First-principles data

Formula  Case  Theory  Remark  C_Q(¹⁷O) [MHz]
low-density a-InGaZnO<sub>4</sub> (ρ = 4.75 g/cm³)  O atom (bonded to 3 In and 1 Zn; 3.59 Å from the defect) at interstitial H (charge -1; as a hydroxyl; nearest metals Ga at 2.5 Å, Zn at 2.5 Å, Ga at 2.9 Å, Zn at 2.9 Å and Zn at 3.2 Å)  LAK on r2SCAN geometries  such values missed their lab check; a learned potential made the glass; metals trap two of the electrons, and in HSE06 such forms are almost never as stable as charge +1; includes a lasting rearrangement of the glass; the sign means little, as η is near 1  -2.89